Crystal  Space group  Case  Theory  Remark  Result
HfTi3O8  Cm, #8  (100) biaxial strain, ε = -1%  GFN1-xTB (tight binding)  doubtful  harmonic average of the effective mass of holes over crystal directions 4.171 m0
Sc2InAl2N5  R-3m, #166  -  r²SCAN  -  harmonic average of the effective mass of holes over crystal directions 0.642 m0
CaSc2TiO6  Imm2, #44  -  PBE  doubtful  harmonic average of the effective mass of holes over crystal directions 1.901 m0
Al6P2As3Sb  Cm, #8  under uniaxial strain of +0.8% in the [001] direction  PBE  -  harmonic average of the effective mass of holes over crystal directions 0.287 m0; strain energy Es 0.608 meV/atom; uniaxial stress (+ tensile, − compressive) 1.033 GPa
Mg2SnGeO6  R3  -  revPBE  doubtful  harmonic average of the effective mass of holes over crystal directions 1.978 m0
InGaN2  P3m1, #156  +1.2% [0001]/[1-100] shear strain  LDA  -  harmonic average of the effective mass of holes over crystal directions 0.197 m0; strain energy Es 0.374 meV/atom; shear stress σs 0.751 GPa
yttrium orthoaluminate  Imma, #74  (001) biaxial strain, ε = +1%  PBEsol  doubtful  harmonic average of the effective mass of holes over crystal directions 1.039 m0
ZnHfO3  R3c, #161  +4.5% [11-20]/[0001] shear strain  optB88-vdW  doubtful  harmonic average of the effective mass of holes over crystal directions 2.071 m0
Ta3NbN4  C2, #5  +1.12% [010]/[100] shear strain  PBEsol  -  harmonic average of the effective mass of holes over crystal directions 0.168 m0; strain energy Es 1.020 meV/atom; shear stress σs 2.737 GPa
Zn7S5Se2  I-4m2, #119  -  PBEsol  -  harmonic average of the effective mass of holes over crystal directions 0.349 m0
In2PAs  P3m1, #156  -  r2SCAN+rVV10  -  harmonic average of the effective mass of holes over crystal directions 0.103 m0
Ge3Hf3N8  P-6, #174  -  PBE  -  harmonic average of the effective mass of holes over crystal directions 1.333 m0
GeSiO4  P-3m1, #164  -  PBE  doubtful  harmonic average of the effective mass of holes over crystal directions 1.966 m0
HfP2S6  Fdd2, #43  (001) biaxial strain, ε = +1%  TPSS  -  harmonic average of the effective mass of holes over crystal directions 1.685 m0
Mg2ZrTiO6  P4mm, #99  -  PBEsol  doubtful  harmonic average of the effective mass of holes over crystal directions 2.005 m0
SnPt2S6  P-31m  +2% biaxial strain in the (0001) plane, other dimensions held  rev-vdW-DF2  -  harmonic average of the effective mass of holes over crystal directions 0.728 m0; strain energy Es 10.23 meV/atom; mean in-plane stress σ∥ (positive = tensile) 3.754 GPa